crystal  space group  case  functional  result
ordered In0.8Ga0.2P0.2Sb0.8  Cm  point defect In_{Sb} (q = 0) (site 1 of 4), 30-atom cell, chemical potentials of the pure elements  MACE-MPA-0 (machine-learned potential)  defect formation energy 0.91 eV
Ga6PSb3As2  C2  -  PBEsol  longitudinal speed of sound in a polycrystal 4.513 km/s; transverse speed of sound in a polycrystal 2.603 km/s; elastic Debye temperature 294.1 K
ordered Hf0.75Zr0.25S1.5Se0.5  Pm  point defect V_{Hf} (q = 0) (site 3 of 3), 24 atoms per supercell  r2SCAN+D3(BJ)  mean outward shift of the defect site's first shell of neighbours -0.272 Å; largest shift of a host atom 1.898 Å
NiSbO2  C2221  -  PBEsol+DMFT  largest lasting moment of a d shell in the paramagnet 0.905 μB; largest instantaneous moment of a d shell 1.054 μB
NaSc2BiO6  R3  point defect Cd_{Na}, 1 of 4 replaced  HSE06  computed gap between filled and empty levels 0.000 eV
Ba2AgCu  P21/m  -  r²SCAN  lattice constant a 6.741 Å; lattice constant b 4.713 Å; lattice constant c 9.308 Å; density 5.339 g/cm³; mean distance to the nearest neighbour 3.054 Å; β of the conventional cell 110.2 °
H2V2O5  C2/m  (100) surface, 6.0 Å film  PBEsol+SOC  net moment 0.22 μB per atom
CaNi2O5  Pmmn  (100) face, 8.9 Å thin film  HSE06  largest spin moment on one atom 0.868 μB
Ti2SnN  -  (11-20)-oriented film, ~8 Å thick, indexed on the ordered crystal's axes, outermost Sn replaced by Pb  PBEsol  computed band gap 0.00 eV
ZrPtSSe3  Cm  -  HSE06+D3  mean electron mass 0.43 electron masses
Ag4CdGe2S7  Cc  Ni substituting for Ag (site 4 of 4), 1 in 8  r²SCAN  lattice constant a 17.52 Å; lattice constant b 6.781 Å; lattice constant c 10.45 Å; mean distance from the doped site to its 4 nearest neighbours 2.291 Å; change in volume per atom -2.429 %
Y2ScAlO6  P21/c  -  PBEsol  bulk modulus 192 GPa
MgHfSb  P4/nmm  -  PBEsol  elastic constant C33 159.8 GPa; elastic constant C44 33.06 GPa; Poisson's ratio (Hill average) 0.278; longitudinal speed of sound in a polycrystal 4.064 km/s; transverse speed of sound in a polycrystal 2.255 km/s; elastic Debye temperature 265.9 K
InZnBr3  P1  neutral Zn-on-In antisite (site 2 of 2), 30-atom cell  r²SCAN  net spin moment of the cell 0.999 μB; largest spin moment on one atom 0.357 μB
fct CoPt  -  point defect Ir_{Pt}, x_Ir = 6.25%  LDA  density of states within about 0.4 eV of the Fermi level 1.310 states/eV per atom; spin polarisation near the Fermi level -41.27 %; net spin moment of the cell 33.93 μB; largest spin moment on one atom 1.743 μB
SnGe5  P21/m  -  PBEsol  volume 24.7 Å³ per atom